Ni2PtSe6 (R-3)
functional: rVV10
volume: 19.9 A^3/atom

SrRh2Sb2 (P3221)
functional: DFT-LDA
volume: 23.4 A^3/atom